Simulation summary

HSE06 predicts that HgSnF6 in R-3 has a calculated least direct gap of 4.52 eV and a calculated band gap with spin-orbit coupling of 4.38 eV.
HSE06 gives SrHgSiSe4 in Ama2 a calculated least direct gap of 2.56 eV and a calculated band gap with spin-orbit coupling of 2.38 eV.